## Han purple (BaCuSi₂O₆) (space group I4/mmm, No. 139), neutral hydrogen in an interstitial position (Hᵢ), 40-atom cell
AM05+U results
total magnetization of the cell: 4.999 μB
highest spin magnetic moment among all atomic sites: 0.823 μB

## Bi₂AsS (space group R3̄m, No. 166)
TM results
density of states N(E) averaged over approximately EF ± 0.2 eV: 0.491 states/eV per atom
⟨vF⟩: 8.009 10⁵ m/s

## Hf₂V₃Rh (space group R3̄m, No. 166), yttrium replacing hafnium (Y_Hf), 1 in 8
HSE06 results
remark: doubtful: it includes the strain energy of another functional's geometry
ΔE_sub: 1.49 eV

## KAlSeTe (space group I2₁2₁2₁, No. 24)
PBEsol results
ΔEf: -0.88 eV atom⁻¹

## LuPd₂Si (space group Pnma, No. 62), antimony replacing silicon (Sb_Si), 1 in 8
r2SCAN results
a: 7.217 Å
lattice parameter b: 6.988 Å
lattice parameter c: 5.480 Å
mean distance between the dopant and its 6 nearest neighbours: 2.655 Å
atomic volume change ΔΩ/Ω0: 2.359 %

## (112̄0) RuRh₂Pd surface (space group R3̄m, No. 166), 9.4 Å film
PBEsol results
surface formation energy: 2.76 J m⁻²

## SrPdF₆ (space group R3̄, No. 148)
HSE06 results
calculated widest band gap in the vicinity of the Fermi level: 4.526 eV
calculated energy gap between occupied and unoccupied states: 4.526 eV

## NaLi3Ca4Tl4Sn4 (space group P-43m)
r2SCAN results
mass per unit volume: 5.980 g cm⁻³
average distance from each atom to its closest neighbor: 3.198 Å
a: 7.462 Å
average distance d_avg from Na to the 8 nearest atoms: 3.297 Å
average distance d_avg from Li to the 8 nearest atoms: 3.210 Å